Calculated properties

## ruthenium boride Ru8B3 (space group P6_3/mmc)
r2SCAN results
shear elastic modulus: 148 GPa
Young modulus: 385 GPa